Calculated properties

Formula  Symmetry  System  Functional  Remark  Result
amorphous InGaZnO4 with a low mass density of 4.75 g cm⁻³  -  O atom (neighbours Ga at 1.81 Å (which has 4 O), In at 2.12 Å (6 O), In at 2.15 Å (6 O); 1.58 Å from the defect) at an O vacancy (charge +2; the missing O was bonded to 3 In and 1 Ga; nearest metals In at 2.0 Å, Ga at 2.2 Å, In at 2.4 Å, In at 2.8 Å and Zn at 3.5 Å)  DFT (r2SCAN)  not checked against measurements; a learned potential made the glass; without the cell's charged background, about 0.2 eV higher per unit of positive charge; with the core hole its sign may differ  initial-state oxygen 1s core-electron binding energy minus its mean value in the film without defects -0.19 eV; defect-induced initial-state shift in the O 1s binding energy of the same atom -0.43 eV
the gas-phase dissociative ionization e⁻ + AlF3(PMe3) → AlF2(PMe3) + F⁺ + 2 e⁻  -  -  r2SCAN-D4//ωB97X-D3(BJ)  not checked against measurements  thermochemical threshold at 0 K 24.46 eV
perovskite SrTiO3 with 1 La for Sr and 1 Al for Ti in 4 formula units  -  lowest arrangement found, stress-free, space group P2, pseudocubic axes a ≤ b ≤ c  DFT-LDA  the same calculation in PBEsol on the r2SCAN+rVV10 structure missed its lab check  optical dielectric constant ε_opt (E ∥ a) 5.64; optical dielectric constant along the b axis 5.77; cc component of the high-frequency dielectric tensor ε∞ 5.73
Pca21-phase HfO2 doped with 12.5% Y and 6.25% Ce (cation-site basis) and containing 3.12% compensating O vacancies (O-site basis)  -  stress-free, one quasi-random Hf26Y4Ce2O62 cell, uniform polarization reversal with oxygen crossing the cation planes, through Pbcm  DFT (r2SCAN)  not checked against measurements; the polar phase is strongly distorted  polarization reversal barrier 219.0 meV per formula unit; reaction energy of polarization switching, E_final − E_initial, without dopant rearrangement 13.2 meV per formula unit; spontaneous polarization Ps (half the switched charge along c) 81.7 μC/cm²
CF3COOH adsorbed on amorphous SiO2 with 4.1 Si-CH3 per nm²  -  coverage 0.69 per nm², intact  rev-vdW-DF2//r2SCAN+rVV10  not checked against measurements; one small patch, and a learned potential made the glass  Ead (negative values indicate attraction to the surface) -0.60 eV
second transition state in the aqueous oxidation of the Si-Si bond of Si(SiH3)F2-SiH3 (a cluster model of silicon) by Cl2  -  3 further explicit waters, etchant at 1 mol/L, multistep oxidation; at this point: Si-Cl forms, Si-Si breaks and Cl-Cl breaks  B3LYP-D4/C-PCM  -  Si–Si_LG distance (LG: leaving group) 2.435 Å; absolute value of the imaginary frequency 99 cm-1
CaAl2  Fd-3m, no. 227  disorder due to antisite defects, long-range order parameter 0.01, where 1 is ordered and 0 random  r2SCAN on PBEsol geometries  the lattice partly rebuilt itself on relaxing; a cell changed shape, which a film might not allow  approximate Ca share of the projected DOS at the Fermi level 49 %; approximate Al share of the projected DOS at the Fermi level 51 %
Σ83 (992)[1-10] symmetric tilt grain boundary in bcc Mo  -  -  DFT (r2SCAN)  -  r_max of interstitial sites (site centre to nearest nucleus) 2.09 Å
SiC  P63mc  B on C's site at the C core of the basal 90° Shockley partial, 4H polytype, Burgers vector 1/3⟨1-100⟩, line along ⟨11-20⟩, glide plane (0001), core structure: glide set, with the double-period reconstruction, one defect per 12.3 Å of line  DFT (r2SCAN)  this method missed its lab check in Si  defect–dislocation interaction energy at defect charge q = -1, with attraction counted as positive 1.29 eV; defect–dislocation interaction energy at defect charge q = +1, with attraction counted as positive 2.60 eV; defect–dislocation interaction energy at defect charge q = 0, with attraction counted as positive 1.96 eV
wurtzite Al0.67Sc0.33N with 8.33% Si on the cation sublattice and 8.33% C on the anion sublattice  -  stress-free, one quasi-random Al28Sc16Si4C4N44 cell, single domain  DFT (PBEsol)  not checked against measurements  piezoelectric tensor component e33 2.97 C/m2; piezoelectric tensor component e31 -0.82 C/m2; piezoelectric tensor component e15 -0.22 C/m2; e31,f piezoelectric coefficient of a substrate-clamped film -2.87 C/m2
the gas-phase reaction Zn(NH2)(NMe2) → Zn(NH2) + NMe2  -  -  r2SCAN-D4//PBE0-D3(BJ)  not checked against measurements  BDE at 298 K 266.6 kJ mol⁻¹
aqueous-phase [CaF(H2O)7]+  -  dodecahedral, singlet  ωB97M-V/SMD//B3LYP-D4 with 12 explicit outer waters  -  total IAO charge of the explicit outer hydration shell 0.18 e
argutite (germanium dioxide)  -  B-for-O substitution (B_{O})  DFT (r2SCAN)  -  QTAIM charge of the B atom with the defect in the +5 charge state 2.43 e; QTAIM charge of the B atom with the defect in the +4 charge state 2.42 e; QTAIM charge of the B atom with the defect in the +3 charge state 2.01 e; QTAIM charge of the B atom with the defect in the +2 charge state 1.93 e; QTAIM charge of the B atom with the defect in the +1 charge state 1.85 e; QTAIM charge of the B atom with the defect in the -1 charge state -0.38 e
decomposition of adsorbed Si3H8 to adsorbed SiH3SiH2 and SiH3 over Ni/Si-terminated NiSi(111) with 2.6 preadsorbed silicon atoms per square nanometer  -  1.16 nm² cell  r2SCAN+rVV10//rev-vdW-DF2  not checked against measurements  reaction energy E_rxn, non-interacting separate adsorbates -1.15 eV
TiN (100), bare  -  full inhibitor layer of butylphosphonic acid (bound by BuPO3H2 → PC4H10O3* + ½ H2), 1.78 nm² cell, 5.6 molecules per nm²  r2SCAN+rVV10  its electronic state is in doubt  mean d(O-Ti) of the bonds to the surface 2.04 Å; mean charge of a molecule's largest adsorbed fragment from Bader analysis -0.69 e; change in surface dipole moment per simulation cell from the uninhibited surface (positive when its positive end faces outward) -0.45 e Å
antiparallel bilayer of CdI2-type PbCl2 on InSe sliding from AbbA BaC to AbbA CbA stacking  -  sites lettered from the bottom, anions in capitals, strained to a common lattice  r2SCAN+rVV10  not checked against measurements  sliding barrier (out of AbbA BaC stacking) 20.56 meV per unit cell; sliding barrier per area (out of AbbA BaC stacking) 1.433 meV/Å²; sliding barrier (out of AbbA CbA stacking) 15.72 meV per unit cell; peak interlayer shear stress (out of AbbA BaC stacking) 293 MPa
Mo on Ti's site in amorphous Ti42Si8N50  -  mean over sites  RPBE on r2SCAN geometries  not checked against measurements; a learned potential made the glass; sites were chosen for an easy hop of the host's atom  binding energy to a neighboring Ti vacancy (positive = attractive) 0.15 eV; barrier to jump into a neighbouring Ti vacancy 1.47 eV
B1 lanthanum monosulfide  -  r2SCAN structure  DFT (PBEsol)  without dispersion, so weakly bound layers or chains may lie too far apart  ⟨vF⟩ 7.37 ×10⁵ m/s
thermal ALD of CoSi2 on Si-terminated CoSi2(111) from Co(acac)2, then SiH2I2  -  doses: 10 Pa for 2 s then 100 Pa for 10 s, with 5 s purges, acac: acetylacetonate  a mean-field microkinetic model on r2SCAN+rVV10//rev-vdW-DF2 (worse than guessing on published processes)  this model missed its lab check; growth from the precursor alone may be false; the model has no sink for the precursor's carbon, so any that stays limits growth; the precursor may be bound too weakly, as this method favours another spin; saturation is unsure, as dense layers rebuild the surface; no growth of CoSi2, with solid SiO2 favoured; that may be false, as this functional puts deposition too far uphill; not yet steady  net GPC (Co, 400 °C) 0.00 atoms/nm²; net GPC (Si, 400 °C) 0.00 atoms/nm²
fluorinated α-Al2O3(0001), with 10.2 F per nm²  -  reaction Al* + 3 F* + 3 Si(CH3)3(OCH3)(g) → Al vacancy + Al(OCH3)3(g) + 3 SiF(CH3)3(g) at a top Al atom (originally bonded to 3 F and 3 O), in a rebuilt form of the surface, 1.37 nm² cell  RPBE//r2SCAN+rVV10  r2SCAN+rVV10 missed its lab check on which materials etch; the starting site has a lower form; the surface has many rebuilt forms, and lower ones may exist  energy of the overall reaction per atom removed 2.66 eV
MoSe2-WSe2-MoSe2 sandwich structure with AbA-CaC-AbA stacking order  -  sites lettered from the bottom, anions in capitals, strained to a common lattice  r2SCAN+rVV10  not checked against measurements  fraction of the CBM state localized on layer 2 from the bottom 0.00 %; fraction of the CBM state localized on layer 3 from the bottom 50 %
SnI2 + Cl⁺ + 2e⁻ channel in the electron ionization of gas-phase SnClI2  -  -  CCSD(T)//ωB97X-D3(BJ)  not checked against measurements  thermochemical threshold at 0 K 14.96 eV
amorphous In-Ga-Zn oxide (In:Ga:Zn = 1:3:2)  -  O atom (neighbours Ga at 1.85 Å (which has 4 O), Ga at 1.87 Å (4 O), Zn at 2.14 Å (3 O), Zn at 2.31 Å (4 O); 2.53 Å from the defect) at an O vacancy (charge 0; the missing O was bonded to 1 Ga and 3 Zn; nearest metals Zn at 1.4 Å, Ga at 1.6 Å, Zn at 2.0 Å, Zn at 2.0 Å and Ga at 3.1 Å)  r2SCAN with half a core hole  such values missed their lab check; a learned potential made the glass  O K-edge XAS onset shift vs. the same atom in the defect-free structure 0.15 eV; O K-edge XANES centroid shift (same atom, with defect minus without) -0.19 eV
SiOₓ glass (x = 1.5, simulated as Si44O66)  -  reaction Si-Si + HF → Si-F + H-Si of one molecule with one Si-Si bond, at one 2.32 Å bond picked as typical, with the attacked Si bonded to 3 O and 1 Si, and the leaving Si to 2 O and 2 Si at angles of 97°, 109° and 130° to the bond  PBE0-D3(BJ) on r2SCAN+rVV10 geometries  the glass is a bond-switching model; the highest of 2 saddles; leaves out any barrier to the bond's final parting; a higher saddle may lie on the way  computed HOMO–LUMO gap of the transition-state cell at Γ 4.16 eV
H_i near the a-HfO2/a-In3GaZn2O8 interface  -  0.1 Å into the amorphous HfO2 from interface 2, bonded to 1 O at charge +1, bonded to 1 Hf + 1 In at charge -1  hybrid DFT (HSE06)  one site in one model; a metastable level; its depth differs with its charge; this method missed its lab check  Fermi level above the amorphous In3GaZn2O8 VBM at which charge states 0 and -1 have equal formation energy 1.25 eV; E_CBM(a-In3GaZn2O8) − ε(0/-1) 1.02 eV; Fermi level above the amorphous HfO2 VBM at which charge states 0 and -1 have equal formation energy 1.21 eV; E_CBM(a-HfO2) − ε(0/-1) 4.35 eV
one Cr atom on free-standing pristine monolayer h-BN  -  at the transition state for passing through  r2SCAN+rVV10  -  ΔE_def(sheet) 12.14 eV
gaseous Nb(NtBu)H3⁺  -  doublet, rearranged, cation of: (tert-butylimido)trihydridoniobium  ωB97X-D3(BJ)  -  ZPVE 4.117 eV
additional Ru atom dissolved in a-SiC:H (42% H)  -  charge +2, Fermi level at mid-gap, mean over cells' lowest sites  DFT (r2SCAN)  not checked against measurements; the glass is a bond-switching model  heat of solution relative to bulk Ru 4.13 eV; incorporation energy relative to an isolated Ru atom -2.14 eV
TiO2/SnO2 superlattice (rutile phase, (001) stacking)  -  3 and 1 cation planes in turn, stress-free, space group Imma, the ideal rutile cell's axes a ≤ b, single domain at 0 K and fixed strain  DFT-LDA  the same calculation in r2SCAN+rVV10 missed its lab check; undoped rutile TiO2 comes out much too soft  secant permittivity along the layer normal between ±1 MV/cm 137; out-of-plane ΔP at E = 1 MV/cm 12.03 μC/cm²; dielectric energy density under a field of 1 MV/cm applied normal to the layers 5.70 J/cm³
the reaction cyclo[CH(SiH2)CHCHCHCH]* → (Cp)* + SiH2* on Si-terminated hexagonal MoSi2(10-11)  -  -  r2SCAN+rVV10//rev-vdW-DF2  not checked against measurements  reaction energy E_rxn, non-interacting separate adsorbates 0.37 eV
borophosphosilicate glass with a 3:2:14 molar ratio of boron to phosphorus to silicon (model composition Si28B6P4O75)  -  reaction B-O + H2O → B-OH + H-O of one molecule with one B-O bond, lowest found in a search over such bonds  PBE0-D3(BJ) on r2SCAN+rVV10 geometries  barely checked against measurements; the glass is a bond-switching model; probably about 0.2 eV too low, to judge by coupled cluster on molecules  TS energy (relative to the isolated molecule and bare glass) 0.34 eV
removal of one oxygen atom from an isolated SOF2 molecule to leave SF2  -  -  ωB97M-V//ωB97X-D3(BJ)  not checked against measurements  bond dissociation energy at 0 K 5.49 eV